Computed values

PtPd3Ni2Si3 in Amm2, (010) surface, 21.1 Å film by WC => electronic density of states near the Fermi level (within about 0.2 eV) 0.258 states/eV per atom